Calculated properties

Ag1 Au1 Cu1 In1 (I-4m2) by MACE-MPA-0 (machine-learned potential) -> lowest Γ-point phonon frequency excluding acoustic modes (imaginary reported as negative) 81.29 cm⁻¹
NaCu3TiS4 (P-43m) by PBEsol -> lowest Γ-point phonon frequency excluding acoustic modes (imaginary reported as negative) 79.95 cm⁻¹, direction-averaged optical dielectric constant 6.304, mean phonon thermal conductivity κ<sub>ph</sub> at a temperature of 300 K 1.938 W/m·K, average κ<sub>L</sub> at room temperature (isotopically pure) 1.944 W/m·K, polarization-averaged long-wavelength refractive index 2.511, refractive index difference n<sub>e</sub> − n<sub>o</sub> 0.000
Ru, under uniaxial strain of -1% in the [1-100] direction by EAM (force field) -> lowest Γ-point phonon frequency excluding acoustic modes (imaginary reported as negative) 150.0 cm⁻¹
C1 Si1 (Imm2) by r²SCAN -> lowest Γ-point phonon frequency excluding acoustic modes (imaginary reported as negative) 268.0 cm⁻¹, mean phonon thermal conductivity κ<sub>ph</sub> at a temperature of 300 K 218.8 W/m·K, average κ<sub>L</sub> at room temperature (isotopically pure) 239.2 W/m·K; vs experimental value: C1 Si1 (phase not stated): thermal conductivity 4.9 W/(cm K), or 490 W/(m K) (approximate)